Calculated properties

1. ordered In$_{0.6}$Ga$_{0.4}$As (R3m, rhombohedral), +1.6% biaxial strain in the (11-20) plane: PET-OMat-S (machine-learned potential) energy difference ΔE with respect to the unstrained lattice 4.531 meV per atom, average in-plane stress (σ$_{xx}$ + σ$_{yy}$)/2 (tensile > 0) 1.643 GPa
2. Y$_6$ScInN$_8$ (C2/m, monoclinic), +1.8% shear strain between [001] and [010]: SevenNet-l3i5+D3(BJ) (machine-learned potential) energy difference ΔE with respect to the unstrained lattice 1.408 meV per atom, shearing stress (τ) 1.804 GPa
3. ZrSeTe, sheet, -1% biaxial strain in its plane: PET-OMAD-S (machine-learned potential) energy difference ΔE with respect to the unstrained lattice 1.458 meV per atom, average in-plane stress (tensile positive) -0.578 N/m
4. SnGe$_3$Si$_2$N$_8$ (Pm, monoclinic), +2.4% biaxial strain in the (001) plane: r²SCAN energy difference ΔE with respect to the unstrained lattice 11.71 meV per atom, average in-plane stress (σ$_{xx}$ + σ$_{yy}$)/2 (tensile > 0) 6.133 GPa
5. ordered AlAs$_{0.5}$Sb$_{0.5}$ (P-4m2, tetragonal), +2% biaxial strain in the (001) plane: r²SCAN energy difference ΔE with respect to the unstrained lattice 6.367 meV per atom, average in-plane stress (σ$_{xx}$ + σ$_{yy}$)/2 (tensile > 0) 1.923 GPa
6. W$_2$Mo$_2$SeTe$_7$ (P3m1, trigonal), +1% biaxial strain in the (0001) plane: rev-vdW-DF2 energy difference ΔE with respect to the unstrained lattice 2.228 meV per atom, average in-plane stress (σ$_{xx}$ + σ$_{yy}$)/2 (tensile > 0) 1.533 GPa
7. half-Heusler TiCoSb (F-43m), +1.2% uniaxial strain along [110]: LAK energy difference ΔE with respect to the unstrained lattice 1.538 meV per atom, longitudinal stress in uniaxial tension (+) or compression (−) 2.444 GPa
8. ilmenite-type zinc metastannate, +3% biaxial strain in the (0001) plane, other dimensions held: PET-OMat-S (machine-learned potential) energy difference ΔE with respect to the unstrained lattice 24.17 meV per atom, average in-plane stress (σ$_{xx}$ + σ$_{yy}$)/2 (tensile > 0) 10.10 GPa
9. ordered Ga$_{1.5}$Al$_{0.5}$O$_3$ (R3, rhombohedral), +1.5% uniaxial strain along [0001], other dimensions held: PBEsol energy difference ΔE with respect to the unstrained lattice 2.172 meV per atom, longitudinal stress in uniaxial tension (+) or compression (−) 5.378 GPa
10. TiSi$_2$O$_6$ (C222, orthorhombic), +1.5% biaxial strain in the (001) plane: PBEsol energy difference ΔE with respect to the unstrained lattice 2.169 meV per atom, average in-plane stress (σ$_{xx}$ + σ$_{yy}$)/2 (tensile > 0) 1.613 GPa
11. PbCd$_2$SSe$_2$ (P-3m1, trigonal), +3.6% biaxial strain in the (0001) plane, other dimensions held: WC energy difference ΔE with respect to the unstrained lattice 26.98 meV per atom, average in-plane stress (σ$_{xx}$ + σ$_{yy}$)/2 (tensile > 0) 4.693 GPa
12. PZT 50/50 (P4mm, tetragonal), +0.8% biaxial strain in the (001) plane: SevenNet-l3i5 (machine-learned potential) energy difference ΔE with respect to the unstrained lattice 0.485 meV per atom, average in-plane stress (σ$_{xx}$ + σ$_{yy}$)/2 (tensile > 0) 0.720 GPa
13. SnGeTe2 (C2/m), +0.75% biaxial strain in the (100) plane: r²SCAN energy difference ΔE with respect to the unstrained lattice 0.660 meV per atom, average in-plane stress (σ$_{xx}$ + σ$_{yy}$)/2 (tensile > 0) 0.464 GPa
14. In2TeS (Ima2), +6.75% shear strain between [100] and [010]: optB88-vdW energy difference ΔE with respect to the unstrained lattice 4.583 meV per atom, shearing stress (τ) 0.707 GPa
15. LiBiTiSnO$_6$ (R3, rhombohedral), +2.25% uniaxial strain along [11-20]: PBEsol energy difference ΔE with respect to the unstrained lattice 1.751 meV per atom, longitudinal stress in uniaxial tension (+) or compression (−) 1.689 GPa
16. Sn2Ge3Si3 (Cm), +2% uniaxial strain along [100], other dimensions held: PBEsol energy difference ΔE with respect to the unstrained lattice 3.946 meV per atom, longitudinal stress in uniaxial tension (+) or compression (−) 2.667 GPa